Relaxed structures from a DFT study of the reaction Ru(dmbd)(CO)3* → Ru(dmbd)(CO)2* + CO* on Ru(10-15) precovered with 5.9 O per nm²

They can include metastable forms and reference structures, such as a clean host or a free molecule. Learned potentials proposed many of the starting structures, and made any amorphous part.

A slab (O10Ru100), relaxed in rev-vdW-DF2 with the first 50 atoms held:
110
Lattice="14.2115 0 0 -6.4626 11.9131 0 0 0 25" pbc="T T F"
Ru 7.378 0.919 6
Ru 6.086 3.301 6
Ru 4.793 5.684 6
Ru 3.501 8.067 6
Ru 2.208 10.449 6
Ru 0.273 0.148 6.134
Ru -1.02 2.53 6.134
Ru -2.312 4.913 6.134
Ru -3.605 7.296 6.134
Ru -4.897 9.678 6.134
Ru 4.793 1.058 6.803
Ru 3.501 3.441 6.803
Ru 2.208 5.824 6.803
Ru 0.916 8.206 6.803
Ru -0.377 10.589 6.803
Ru 11.899 0.287 6.937
Ru 10.607 2.67 6.937
Ru 9.314 5.053 6.937
Ru 8.022 7.435 6.937
Ru 6.729 9.818 6.937
Ru 2.208 1.198 7.607
Ru 0.916 3.581 7.607
Ru -0.377 5.963 7.607
Ru -1.669 8.346 7.607
Ru -2.962 10.729 7.607
Ru 9.314 0.427 7.741
Ru 8.022 2.81 7.741
Ru 6.729 5.192 7.741
Ru 5.437 7.575 7.741
Ru 4.144 9.957 7.741
Ru -0.377 1.338 8.411
Ru -1.669 3.72 8.411
Ru -2.962 6.103 8.411
Ru -4.254 8.485 8.411
Ru -5.547 10.868 8.411
Ru 6.729 0.567 8.544
Ru 5.437 2.949 8.544
Ru 4.144 5.332 8.544
Ru 2.852 7.714 8.544
Ru 1.559 10.097 8.544
Ru 11.25 1.477 9.214
Ru 9.957 3.86 9.214
Ru 8.665 6.242 9.214
Ru 7.372 8.625 9.214
Ru 6.08 11.008 9.214
Ru 4.144 0.706 9.348
Ru 2.852 3.089 9.348
Ru 1.559 5.471 9.348
Ru 0.267 7.854 9.348
Ru -1.026 10.237 9.348
Ru 8.671 1.618 10.01
Ru 7.383 4.011 10.02
Ru 6.064 6.378 9.983
Ru 4.801 8.766 10.003
Ru 3.505 11.152 10.007
Ru 1.575 0.861 10.134
Ru 0.27 3.233 10.143
Ru -1.004 5.616 10.141
Ru -2.307 7.995 10.137
Ru -3.599 10.382 10.135
Ru 6.078 1.769 10.793
Ru 4.79 4.129 10.796
Ru 3.497 6.527 10.798
Ru 2.212 8.913 10.788
Ru 0.897 11.278 10.83
Ru 13.167 0.968 10.928
Ru 11.875 3.371 10.928
Ru 10.576 5.75 10.933
Ru 9.309 8.137 10.932
Ru 7.994 10.49 10.932
Ru 2.159 4.241 11.595
Ru -0.427 9.044 11.611
Ru -1.697 11.415 11.604
Ru 3.47 1.891 11.675
Ru 9.286 3.495 11.746
Ru 0.889 6.645 11.656
Ru 5.4 10.634 11.746
Ru 10.567 1.103 11.754
Ru 8.058 5.861 11.777
Ru 6.716 8.317 11.779
Ru 0.945 2.061 12.36
Ru -0.324 4.44 12.366
Ru -1.621 6.832 12.367
Ru -2.891 9.228 12.362
Ru -4.217 11.593 12.363
Ru 8.008 1.251 12.459
Ru 6.677 3.583 12.49
Ru 5.41 5.99 12.499
Ru 2.84 10.848 12.456
Ru 4.042 8.403 12.553
Ru 12.507 2.162 13.128
Ru 11.235 4.57 13.141
Ru 7.368 11.693 13.14
O 7.011 6.875 13.179
Ru 10.017 6.954 13.151
Ru 8.7 9.372 13.152
Ru 5.439 1.483 13.291
Ru 4.198 3.79 13.292
Ru 2.867 6.27 13.311
Ru 1.641 8.511 13.311
Ru 0.313 10.922 13.366
O -0.045 1.532 14.019
O -1.32 3.901 14.012
O -3.851 8.709 14.027
O -2.549 6.296 14.054
O -5.166 11.111 14.055
O 3.31 7.939 14.376
O 3.33 4.816 14.545
O 5.858 0.256 14.582
O 0.824 9.612 14.623
